crystal; space group; case; method; remark; result
orthorhombic Ca2MgPt2; Immm, No. 71; (100) surface, 4.3 Å thick film; HSEsol; doubtful; electronic density of states near the Fermi level (within about 0.2 eV) 0.418 states/eV per atom
rhombohedral CoNi2Pd; R3m, No. 160; (11-20) surface, 6.4 Å thick film; HSE06; doubtful: the cells may be in different spin or electronic states, so their differences needn't come from the stated change; "electronic density of states near the Fermi level (within about 0.2 eV) 0.202 states/eV per atom; spin polarization near the Fermi level 14.16 %"
monoclinic HfS2Se2V; Cm, No. 8; -; r2SCAN+D3(BJ)-ATM; -; "electronic density of states near the Fermi level (within about 0.2 eV) 0.286 states/eV per atom; spin polarization near the Fermi level 67.97 %; max. atomic spin moment ms 1.341 Bohr magnetons"
Au3CuIn; P21/c; (001) surface, 4.2 Å film; r2SCAN; -; electronic density of states near the Fermi level (within about 0.2 eV) 0.270 states/eV per atom
monoclinic Ge2Hf2Ni; C2/m, No. 12; -; PBEsol; -; "electronic density of states near the Fermi level (within about 0.2 eV) 0.503 states/eV per atom; GH 82.79 GPa; isotropic Young's modulus in the Voigt–Reuss–Hill (VRH) scheme 212.3 GPa; polycrystalline Poisson's ratio ν (Hill average) 0.282; polycrystalline longitudinal elastic wave velocity vl 4.853 km/s; polycrystalline transverse sound velocity 2.673 km/s"
tetragonal Ge2PdZr2; P4/mbm, No. 127; (100) surface, 13.2 Å thick film; v2-sregTM; -; electronic density of states near the Fermi level (within about 0.2 eV) 0.630 states/eV per atom
Al4GePt; -; (101) thin film, around 14 Å in thickness, indices relative to the ordered structure's axes, outermost Al exchanged for In; HSE06; -; electronic density of states near the Fermi level (within about 0.2 eV) 0.285 states/eV per atom
tetragonal Pt7Ti; I4/mmm, No. 139; -; HSE06; -; electronic density of states near the Fermi level (within about 0.2 eV) 0.622 states/eV per atom
trigonal Mn2Rh3Sb; P-3m1, No. 164; (10-10) surface, 15.0 Å thick film; r2SCAN; -; "electronic density of states near the Fermi level (within about 0.2 eV) 0.382 states/eV per atom; spin polarization near the Fermi level 25.34 %; max. atomic spin moment ms 4.212 Bohr magnetons"
NiS2; -; (100) film, about 9 Å thick; BLYP; -; electronic density of states near the Fermi level (within about 0.2 eV) 0.730 states/eV per atom
orthorhombic Al2Ti; Pmmn, No. 59; -; LDA; -; electronic density of states near the Fermi level (within about 0.2 eV) 0.721 states/eV per atom
tetragonal CuF3Rb; I4/mcm, No. 140; (100) surface, 5.9 Å thick film; PBEsol; -; electronic density of states near the Fermi level (within about 0.2 eV) 0.216 states/eV per atom
tetragonal Ni3WZn2; P4/mmm, No. 123; (110) surface, 11.3 Å thick film; r2SCAN+rVV10; -; electronic density of states near the Fermi level (within about 0.2 eV) 0.556 states/eV per atom
orthorhombic SrZn3; Pmmn, No. 59; -; LDA; -; electronic density of states near the Fermi level (within about 0.2 eV) 0.443 states/eV per atom
tetragonal In2PdSn4Sr2; I4/mmm, No. 139; (101) surface, 5.7 Å thick film; vdW-DF-C09; -; electronic density of states near the Fermi level (within about 0.2 eV) 0.367 states/eV per atom
Fe2CoB2; P4/mbm; (101) surface, 5.0 Å film; BEEF-vdW; -; "electronic density of states near the Fermi level (within about 0.2 eV) 0.860 states/eV per atom; spin polarization near the Fermi level -43.38 %; max. atomic spin moment ms 2.283 Bohr magnetons"
tetragonal Co3Si; I4/mcm, No. 140; -; HSE06; -; "electronic density of states near the Fermi level (within about 0.2 eV) 0.248 states/eV per atom; spin polarization near the Fermi level -12.82 %; max. atomic spin moment ms 1.785 Bohr magnetons"
monoclinic Ba3Ga2; C2/c, No. 15; (110) surface, 6.1 Å thick film; optPBE-vdW; -; electronic density of states near the Fermi level (within about 0.2 eV) 1.062 states/eV per atom
monoclinic Cl2I4Rb2Tc; C2/m, No. 12; -; r2SCAN+SOC; -; electronic density of states near the Fermi level (within about 0.2 eV) 1.178 states/eV per atom
tetragonal As2PdZr; P4/nmm, No. 129; (100) surface, 9.7 Å thick film; r2SCAN+D3(BJ); -; electronic density of states near the Fermi level (within about 0.2 eV) 0.524 states/eV per atom
orthorhombic HfIn6Zr5; Immm, No. 71; (001) surface, 6.6 Å thick film; HSE06; -; electronic density of states near the Fermi level (within about 0.2 eV) 0.944 states/eV per atom
trigonal Al2C2CrNb3; P3m1, No. 156; -; LDA; -; electronic density of states near the Fermi level (within about 0.2 eV) 0.440 states/eV per atom
TiCoNi2Al2; Cmmm; -; vdW-DF2; -; electronic density of states near the Fermi level (within about 0.2 eV) 0.546 states/eV per atom
tetragonal Co5Fe; P4/mmm, No. 123; -; HSE06; -; "electronic density of states near the Fermi level (within about 0.2 eV) 0.459 states/eV per atom; spin polarization near the Fermi level -60.29 %; max. atomic spin moment ms 3.144 Bohr magnetons"
orthorhombic BrCoSe; Pmmn, No. 59; 2D slab, 1 layer thick; TASK; -; "electronic density of states near the Fermi level (within about 0.2 eV) 0.225 states/eV per atom; max. atomic spin moment ms 0.190 Bohr magnetons"
ζ-C3V4; -; (11-20) surface, 4.3 Å thick film; LDA; -; electronic density of states near the Fermi level (within about 0.2 eV) 0.750 states/eV per atom
cubic AgAuMg2; Fm-3m, No. 225; -; HSE06; -; "electronic density of states near the Fermi level (within about 0.2 eV) 0.237 states/eV per atom; mean carrier speed at the Fermi energy 14.60 10⁵ m/s"
VNi; P4/mmm; (110) surface, 8.8 Å film; HSE06; -; electronic density of states near the Fermi level (within about 0.2 eV) 0.769 states/eV per atom
rhombohedral AsCTi2; R-3m, No. 166; -; r2SCAN+SOC; -; "electronic density of states near the Fermi level (within about 0.2 eV) 0.586 states/eV per atom; mean carrier speed at the Fermi energy 3.563 10⁵ m/s"
rhombohedral PPt6Y2; R-3m, No. 166; -; PBEsol; -; electronic density of states near the Fermi level (within about 0.2 eV) 0.319 states/eV per atom
monoclinic Au3BiSn2; P21/m, No. 11; (010) surface, 4.2 Å thick film; PBEsol; -; electronic density of states near the Fermi level (within about 0.2 eV) 0.407 states/eV per atom
orthorhombic Ni3Rh2; Immm, No. 71; (001) surface, 12.8 Å thick film; HSE12s; doubtful: the cells may be in different spin or electronic states, so their differences needn't come from the stated change; "electronic density of states near the Fermi level (within about 0.2 eV) 0.312 states/eV per atom; spin polarization near the Fermi level -31.61 %; max. atomic spin moment ms 1.445 Bohr magnetons"